bare amorphous InGaZnO4 substrate, C atom (in C4H10Ga; bonded to 2 H, C and Ga; C-C 1.53 Å, C-Ga 1.99 Å) of reacted GaEt3 (split into C4H10Ga (on O) and C2H5 (on Ga)), adsorbed at a surface density of 0.86 × 10¹⁴ per cm² / PBEsol ΔSCF on r2SCAN+rVV10 geometries (remark: its lab check passed, but had no case like this; one small patch, and a learned potential made the glass; other products may be lower) / BE(C 1s) relative to E_vac of the surface prior to adsorption (single-line experimental calibration): 289.36 eV
bare, unpassivated (-111) surface of the monoclinic polymorph of HfO2, C atom (bonded to 3 H and In; C-In 2.16 Å) of intact adsorbed InMe3, adsorbed at a surface density of 0.76 × 10¹⁴ per cm² / HSE06 ΔSCF on r2SCAN+rVV10 geometries (remark: its lab check passed, but had no case like this) / BE(C 1s) relative to E_vac of the surface prior to adsorption (single-line experimental calibration): 288.62 eV
clean RuAl(110) slab, C atom (bonded to 3 H and Si; one of 3 alike) of intact adsorbed SiMe3(OMe), adsorbed at a surface density of 1.00 × 10¹⁴ per cm² / PBEsol ΔSCF on r2SCAN+rVV10 geometries (remark: its lab check passed, but had no case like this; at best metastable, as a reacted form is lower; the hole is probably overscreened in this small cell; a charge-transfer final state, so the main line may lie higher) / C 1s BE (vs. E_F, one-point calibration to experiment): 285.22 eV
(101) surface of α-cristobalite SiO2 with a single-silanol density of 4.9 nm⁻², C atom (in C2H7AlN; bonded to 3 H and C) of the adsorbed product of the step O-AlEt2* + NH3 → O-AlEt(NH2)* + C2H6 (earlier: AlEt3 monomer binds at O-H and loses Et as C2H6), adsorbed at a surface density of 0.61 × 10¹⁴ per cm² / r2SCAN ΔSCF on r2SCAN+rVV10 geometries (remark: its lab check passed, but had no case like this; the product may have lower forms) / BE(C 1s) relative to E_vac of the surface prior to adsorption (single-line experimental calibration): 289.75 eV